Calculated properties

amorphous oxide with a metal composition of In:Ga:Zn = 5:1:3, O atom (bonded to 1 In, 1 Ga and 1 Zn; 2.87 Å from the defect) at an O vacancy holding one H (charge +1; as H on metal; the missing O was bonded to 4 In; nearest metals In at 2.0 Å, In at 2.0 Å, In at 2.3 Å, In at 3.6 Å and In at 3.6 Å) | DFT-r2SCAN (remark: not checked against measurements; a learned potential made the glass; without the cell's charged background, about 0.2 eV higher per unit of positive charge; with the core hole its sign may differ) | initial-state oxygen 1s core-electron binding energy minus its mean value in the film without defects -0.45 eV | initial-state O 1s core-level shift (CLS) from the same atom's binding energy in the pristine structure 0.04 eV
near-interface Y_Al in an a-Al$_2$O$_3$/a-InGaZnO$_4$ stack, 0.5 Å from interface 2 in a-InGaZnO$_4$, coordinated by 4 O | TASK (remark: one site in one model; shallow levels aren't counted; includes a wider rearrangement of the stack) | stable charge q between the valence and conduction band edges of a-InGaZnO$_4$ 0.00 e
zinc-blende InAs (F-43m), La on In's site, neutral | DFT-HSE06 (remark: from a small supercell, whose images affect the defect strongly) | nearest-neighbor La–As distance (4 As atoms) 2.87 Å | k$_{stretch}$(La–As) for the 4 nearest As atoms 5.8 eV/Å²
zinc-blende InP (#216), point defect $\mathrm{Bi_{In}}$, lowest-energy configuration for each charge state | DFT-HSE06 | CTL (+1/0) referenced to the valence band edge, cell volume changed hydrostatically by -1.5% 0.753 eV | CTL (+1/0) referenced to the valence band edge, cell volume changed hydrostatically by +1.5% 0.725 eV | CTL (+1/0) referenced to the valence band edge, -2% in-plane biaxial strain on (001) 0.677 eV | CTL (+1/0) referenced to the valence band edge, +2% in-plane biaxial strain on (001) 0.590 eV | ε(+1/0) − E$_{VBM}$ under [110] uniaxial stress at -1% strain 0.690 eV | ε(+1/0) − E$_{VBM}$ under [110] uniaxial stress at +1% strain 0.700 eV
a-In-Zn-O (cation ratio In:Zn = 1:1), O atom (neighbours Zn at 1.93 Å (which has 4 O), In at 2.07 Å (6 O), In at 2.08 Å (6 O), In at 2.29 Å (6 O)), melt-quench model no. 7, without defects, 1 eV smearing, energy calibration from the experimental ZnO peak position | LAK with a full core hole on r2SCAN geometries (remark: such values missed their lab check; a learned potential made the glass) | O K-edge absorption onset at a cross section of 0.25 Mb 532.02 eV | O K-edge XAS centroid (528–548 eV) 538.71 eV | O K-edge XAS peak position (1st of 4 peaks) 533.3 eV | O K-edge photoabsorption peak location (no. 2 of 4) 537.2 eV | E$_{peak}$ (O K-edge absorption, peak 3 of 4) 539.9 eV | O K-edge XANES peak energy (peak 4 of 4) 542.3 eV
gaseous Ti(NMe2)3(O2CH), name: tris(dimethylamido)(formato)titanium | binary-encounter-Bethe (BEB) theory on G0W0 levels//ωB97X-D3(BJ) (remark: not checked against measurements) | electron collisional ionisation rate coefficient in a Maxwellian plasma with kT_e = 2 eV 1.2e-15 m³/s | electron collisional ionisation rate coefficient in a Maxwellian plasma with kT_e = 3 eV 8.2e-15 m³/s | electron collisional ionisation rate coefficient in a Maxwellian plasma with kT_e = 5 eV 4.9e-14 m³/s | electron collisional ionisation rate coefficient in a Maxwellian plasma with kT_e = 10 eV 2.5e-13 m³/s
hydroxylated (001) surface of anatase TiO$_2$ with 4.7 terminal OH groups per nm², O atom (in Cl2HOTi; bonded to H and Ti, and to Ti of the surface) of the adsorbed product of the step O-TiCl3* + H2O → O-TiCl2(OH)* + HCl (earlier: TiCl4 binds at O-H and loses Cl as HCl), θ = 0.78 nm⁻² | r2SCAN+rVV10 (remark: the real surface's full reconstruction is left out; the product may have lower forms) | z coordinate relative to the highest non-hydrogen atom of the slab without adsorbate 0.4 Å
aqueous [Pt(SO4)2(H2O)2]²⁻, square planar, singlet, ligand bound by 2 sulfuryl O; ligand, in any protonation state: sulfate | B3LYP-D4/C-PCM with 12 explicit outer waters | average bond length between Pt and the ligand's sulfuryl O atoms 2.036 Å | average Pt–O$_w$ bond distance 2.050 Å | number of H-bonds donated by the solute to the outer waters 2 | number of hydrogen bonds donated to the solute by outer-shell water molecules 10